Simulation summary

Sr₃IrN₃(0001) surface [P6₃/m, #176], 10.5 Å film by DFT-PBEsol → specific surface energy 0.68 J m-2
PbCd₂ZnSe₄(010) surface [Cm, #8], 8.5 Å film by DFT-r2SCAN → specific surface energy 0.20 J m-2
MgLa₂O₄(110) surface [Cmce, #64], 7.5 Å film by DFT-HSE06 → specific surface energy 1.27 J m-2
Sc₃AgIn₂(110) surface [P4/mmm, #123], 4.7 Å film by DFT-HSE06 (remark: doubtful: it includes the strain energy of another functional's geometry) → specific surface energy 1.13 J m-2
LaScRhSi₂(100) surface [I-4m2, #119], 4.2 Å film by DFT-r2SCAN → specific surface energy 1.35 J m-2
FeCo2B [Pnma], (010) surface, 13.0 Å film by MACE-MPA-0 (machine-learned potential) → specific surface energy 2.87 J m-2
Fe₂CoPt₂Ni(110) surface [P4mm, #99], 7.5 Å film by DFT-r2SCAN → specific surface energy 2.20 J m-2
Fe₆SiGe₂(10-10) surface [P-62m, #189], 22.3 Å film by SevenNet-0 (machine-learned potential) → specific surface energy 1.46 J m-2
CaPtPdGa₂(100) surface [P4/nmm, #129], 6.1 Å film by DFT-PBEsol → specific surface energy 1.16 J m-2
Pd3CuZn [Cmcm], (001) surface, 4.0 Å film by HISS (remark: doubtful: it includes the strain energy of another functional's geometry) → specific surface energy 1.46 J m-2
BeCdHgTe₃(010) surface [Cm, #8], 6.5 Å film by DFT-r2SCAN → specific surface energy 0.24 J m-2
InAlAsSb(110) surface [Pmn2₁, #31], 15.0 Å film by PET-OMAD-S (machine-learned potential) → specific surface energy 0.49 J m-2
SmPt₂Ge₂(100) surface [P4/nmm, #129], 4.3 Å film by DFT-PBEsol → specific surface energy 1.13 J m-2
CoPtCu₄(10-10) surface [P-3m1, #164], 13.5 Å film by DFT-r2SCAN → specific surface energy 1.70 J m-2
Zr₂CoGa(100) surface [P2₁/m, #11], 10.2 Å film by DFT-r2SCAN → specific surface energy 1.43 J m-2
Zr₃FeN(110) surface [Cmcm, #63], 12.5 Å film by r²SCAN+rVV10 → specific surface energy 2.31 J m-2